Calculated properties

1. monoclinic ordered CsAcSe<sub>0.5</sub>S<sub>1.5</sub> in Pm, -0.8% uniaxial strain along [100]: PET-MAD-S 1.6 (machine-learned potential) elastic strain energy 0.349 meV atom⁻¹, axial stress under uniaxial loading (tensile positive) -0.385 GPa
2. triclinic NiO<sub>2</sub>F<sub>2</sub> in P-1, +1.2% uniaxial strain along [010]: r2SCAN+rVV10 elastic strain energy 0.418 meV atom⁻¹, axial stress under uniaxial loading (tensile positive) 1.005 GPa
3. 4H-ZnS in P6<sub>3</sub>mc, -0.5% uniaxial strain along [0001]: DFT (PBEsol) elastic strain energy 0.289 meV atom⁻¹, axial stress under uniaxial loading (tensile positive) -0.620 GPa
4. beta-MgAgSb in P4/nmm, +2.25% biaxial strain in the (100) plane: CHGNet 0.3.0 (machine-learned potential) elastic strain energy 2.851 meV atom⁻¹, half-trace of the in-plane stress tensor (compression negative) 0.863 GPa
5. trigonal Bi<sub>2</sub>CoO<sub>6</sub> in P-31m, +1.6% uniaxial strain along [0001]: SevenNet-l3i5 (machine-learned potential) elastic strain energy 0.790 meV atom⁻¹, axial stress under uniaxial loading (tensile positive) 1.167 GPa
6. tetragonal In<sub>2</sub>Ba<sub>3</sub>O<sub>6</sub> in I4/mmm, +3% shear strain between [110] and [001]: PET-MAD-S 1.6 (machine-learned potential) elastic strain energy 2.111 meV atom⁻¹, shear stress τ 1.297 GPa
7. MgZnTe2 in Pmc21, +2.4% biaxial strain in the (100) plane: OFR2 elastic strain energy 8.213 meV atom⁻¹, half-trace of the in-plane stress tensor (compression negative) 1.925 GPa
8. monoclinic ordered ZnS<sub>0.5</sub>Se<sub>0.25</sub>Te<sub>0.25</sub> in Pm, +0.8% uniaxial strain along [100]: r2SCAN meta-GGA elastic strain energy 0.505 meV atom⁻¹, axial stress under uniaxial loading (tensile positive) 0.900 GPa
9. zinc blende ZnSe, +3% uniaxial strain along [111], other dimensions held: r2SCAN meta-GGA elastic strain energy 7.194 meV atom⁻¹, axial stress under uniaxial loading (tensile positive) 3.487 GPa
10. RaAlInTe4 in I222, +2.4% uniaxial strain along [100]: r2SCAN meta-GGA elastic strain energy 3.278 meV atom⁻¹, axial stress under uniaxial loading (tensile positive) 1.136 GPa
11. MgTl2SiSe4 in I-42m, +2% biaxial strain in the (001) plane: r2SCAN meta-GGA elastic strain energy 3.717 meV atom⁻¹, half-trace of the in-plane stress tensor (compression negative) 1.060 GPa
12. tetragonal ordered Cs<sub>0.5</sub>Rb<sub>0.5</sub>K<sub>2</sub>TeH in I4/mmm, -4.5% uniaxial strain along [110]: PET-MAD-S 1.6 (machine-learned potential) elastic strain energy 6.133 meV atom⁻¹, axial stress under uniaxial loading (tensile positive) -1.532 GPa